Simulation summary

formula	symmetry	system	method	wire grid polarizer contrast ratio at 365 nm [dB]	wire-grid transmittance T at λ = 365 nm [%]
GdCuSb2	P4/nmm	-	Meep, on r²SCAN	32.8	65
Zn-Al compound Zn$_{7}$Al	No. 187	-	Meep, on r²SCAN+rVV10	31.6	85
tantalum niobium carbide Ta$_{3}$NbC$_{4}$	No. 65	-	Meep, on r²SCAN	17.9	70
Ag2HgSnTe2S2	C2	-	Meep, on r²SCAN+rVV10 with the gap of HSE06	15.9	73
Tm-Co-Bi compound Tm$_{6}$CoBi$_{2}$	No. 189	-	Meep, on r²SCAN	28.3	65
iron antimonate	No. 65	gap: own, wavelength: 365, period: 100, width: 30, height: 150	Meep, on r²SCAN+U	7.2	83
Sc$_{5}$SiTe$_{4}$	No. 87	-	Meep, on r²SCAN+rVV10	21.9	68
thallium iridate pyrochlore	-	-	Meep, on r²SCAN	12.5	68
manganese hydride Mn$_{8}$H$_{5}$	No. 115	-	Meep, on r²SCAN	22.6	65
Ta2NiSe7	C2/m	-	Meep, on r²SCAN+rVV10	20.5	68
manganese tetraboride	No. 58	-	Meep, on r²SCAN	38.9	62
iron germanide Fe$_{3}$Ge$_{2}$	No. 187	-	Meep, on r²SCAN	24.0	65
magnesium copper silicide Mg$_{6}$Cu$_{16}$Si$_{7}$	No. 225	-	Meep, on r²SCAN	30.6	70
L21 GdAg$_{2}$In	-	-	Meep, on r²SCAN	26.5	66
Fe-Pt-Ga compound FePt$_{5}$Ga$_{2}$	No. 65	-	Meep, on r²SCAN	31.1	68
Mn-Pd compound Mn$_{3}$Pd$_{5}$	No. 65	-	Meep, on r²SCAN	28.1	68
LiNb2O5	P1	-	Meep, on r²SCAN with the gap of HSE06	3.3	87
Y2AlGe3	Pnma	gap: HSE06, wavelength: 365, period: 100, width: 30, height: 150	Meep, on PBEsol	36.2	66
Sc$_{6}$SbSe$_{4}$	No. 63	-	Meep, on r²SCAN	15.1	69
Mn5Ge	Cmmm	-	Meep, on r²SCAN	28.5	65
germanium ditelluride	No. 166	-	Meep, on r²SCAN	31.7	65
Hf-Ta-Pd compound HfTaPd$_{6}$	No. 194	-	Meep, on r²SCAN	38.0	67
copper manganese oxide Cu$_{2}$Mn$_{3}$O$_{8}$	No. 12	-	Meep, on r²SCAN with the gap of HSE06	6.2	86
LaZnSbO	No. 129	-	Meep, on r²SCAN with the gap of HSE06	42.1	51